Calculated properties

Calculations on NiLaO3 (space group C2/c) with hybrid DFT (HSE06) yield a density of states N(E) averaged over approximately EF ± 0.2 eV of 0.087 states/eV per atom and a spin polarisation near the Fermi level of 100 %.
Calculations on the (10-10) facet of PbAgSm (space group P63mc) (4.2 Å thick layer) with DFT (PBEsol) (remark: doubtful) yield a density of states N(E) averaged over approximately EF ± 0.2 eV of 4.455 states/eV per atom.
With DFT (PBEsol), we obtain for the (10-10) facet of hexagonal AlPdGd (6.2 Å thick layer) (remark: doubtful) a density of states N(E) averaged over approximately EF ± 0.2 eV of 1.071 states/eV per atom.
Calculations on the (101) facet of PbYb (space group P4/mmm) (8.3 Å thick layer) with DFT (r2SCAN) (remark: doubtful) yield a density of states N(E) averaged over approximately EF ± 0.2 eV of 1.752 states/eV per atom.
With HSEsol, we obtain for a slab cut parallel to the (010) plane of SnAg4Au (~9 Å thick, indexed on the ordered crystal's axes) a density of states N(E) averaged over approximately EF ± 0.2 eV of 0.289 states/eV per atom.
Calculations on the (100) facet of SnIr2U2 (space group P4/mbm) (3.8 Å thick layer) with rVV10 yield a density of states N(E) averaged over approximately EF ± 0.2 eV of 1.911 states/eV per atom, a spin polarisation near the Fermi level of 55.24 % and a highest spin magnetic moment among all atomic sites of 1.992 μ_B.
Calculations on the (100) facet of PdLaSb2 (space group P4/nmm) (6.7 Å thick layer) with DFT (r2SCAN) yield a density of states N(E) averaged over approximately EF ± 0.2 eV of 0.785 states/eV per atom.
With DFT (PBEsol), we obtain for a (11-20) film of GdB2 (about 8 Å thick) a density of states N(E) averaged over approximately EF ± 0.2 eV of 0.465 states/eV per atom, a spin polarisation near the Fermi level of -25.97 % and a highest spin magnetic moment among all atomic sites of 6.977 μ_B.
Calculations on the (10-10) facet of Al3Rh2 (space group P-3m1) (10.8 Å thick layer) with r2SCAN+SOC (remark: doubtful) yield a density of states N(E) averaged over approximately EF ± 0.2 eV of 0.451 states/eV per atom.
Calculations on Ni2RhTe6 (space group P-31m) with optPBE-vdW yield a density of states N(E) averaged over approximately EF ± 0.2 eV of 0.454 states/eV per atom.
Calculations on the (100) facet of B11 AuTi (9.9 Å thick layer) with HISS yield a density of states N(E) averaged over approximately EF ± 0.2 eV of 0.433 states/eV per atom.
With optPBE-vdW, we obtain for the (110) surface of HfZn2Ga2 (space group Cmcm) (7.6 Å film) (remark: doubtful) a density of states N(E) averaged over approximately EF ± 0.2 eV of 0.346 states/eV per atom.
With hybrid DFT (HSE06), we obtain for AlZn3Zr4 (space group P4/mmm) a density of states N(E) averaged over approximately EF ± 0.2 eV of 0.490 states/eV per atom.
With DFT (r2SCAN), we obtain for the (100) facet of BiNi2LaAs (space group P4/nmm) (4.4 Å thick layer) (remark: doubtful: the cells may differ in a second way, such as a distortion that only some of them made, so their differences needn't come from the stated change) a density of states N(E) averaged over approximately EF ± 0.2 eV of 0.666 states/eV per atom.
Calculations on a slab cut parallel to the (110) plane of Zn2RuHf3 (thickness ~9 Å, Os replacing the outermost Ru atoms) with hybrid DFT (HSE06) yield a density of states N(E) averaged over approximately EF ± 0.2 eV of 0.543 states/eV per atom.
With DFT (r2SCAN), we obtain for the (100) surface of CaRhSi (space group P4/nmm) (10.2 Å film) a density of states N(E) averaged over approximately EF ± 0.2 eV of 0.541 states/eV per atom.